DFT results

According to rev-vdW-DF2, CHCC adsorbed on Ru(10-11) (remark: this method missed its lab check) has a reaction energy of formation from gaseous CH$_4$ and gaseous H$_2$ of 2.85 eV.
According to HISS, interstitial O in amorphous InGaZnO4 (at a site where it rests at charge 0 as a peroxide ion, with O bonded to Ga at 2.05 Å, and O bonded to In at 2.15 Å, In at 2.21 Å, In at 2.65 Å, Fermi level at the conduction band minimum, against ½O2) (remark: a learned potential made the glass; not checked against measurements, and a related check on crystals missed; one site in one model) has an E^f (q = 0) of 1.05 eV and an E^f (q = -2) of -1.38 eV.
At the r2SCAN+rVV10//rev-vdW-DF2 level, RhO(EtCp) adsorbed on Rh(111) (remark: the same calculation in rev-vdW-DF2 missed its lab check; the slab's lower magnetic state isn't used) shows an energy of formation from Rh(s), CH$_4$(g), H$_2$O(g) and H$_2$(g) of 7.06 eV.
At the r2SCAN+rVV10//rev-vdW-DF2 level, adsorbed cyclo-C(CC)CCH(O)CHCHCH on the (111) surface of molybdenum (remark: the same calculation in rev-vdW-DF2 missed its lab check) shows an E$_{form}$ (ref. CH$_4$(g), H$_2$O(g), H$_2$(g)) of 7.76 eV.